[r2SCAN+rVV10] a free-standing (100) film of 6 cation layers cut from polar orthorhombic (Pca21) Hf0.5Zr0.5O2, polar axis c, Hf and Zr in alternate planes, 1×2 cell, bare, doped with 1 Ba for Hf and 1 O vacancy per 51 Å² cell, dopants in the outermost cation layer at the face with the lower vacuum level before doping (remark: not checked against measurements): mean change on doping in the bond vectors of cation layer 1 (counted from the face with the higher vacuum level before doping) = 0.01 Å, mean change on doping in the bond vectors of cation layer 2 (counted from the face with the higher vacuum level before doping) = 0.01 Å, mean change on doping in the bond vectors of cation layer 3 (counted from the face with the higher vacuum level before doping) = 0.02 Å, mean change on doping in the bond vectors of cation layer 4 (counted from the face with the higher vacuum level before doping) = 0.06 Å, mean change on doping in the bond vectors of cation layer 5 (counted from the face with the higher vacuum level before doping) = 0.25 Å, mean change on doping in the bond vectors of cation layer 6 (counted from the face with the higher vacuum level before doping) = 0.69 Å